{"formula": "Ca2Pd4Al3", "sg": "Cmce", "xc": "r²SCAN", "ρ(300 K) for 8 nm × 8 nm wire from r2SCAN [micro-ohm cm]": 43.3}
{"formula": "ZrRh2Cu", "sg": "P4/mmm", "xc": "r²SCAN", "ρ(300 K) for 8 nm × 8 nm wire from r2SCAN [micro-ohm cm]": 24.4}
{"formula": "ditantalum silicide", "sg": "I4/mcm", "xc": "r²SCAN", "ρ(300 K) for 8 nm × 8 nm wire from r2SCAN [micro-ohm cm]": 39.5}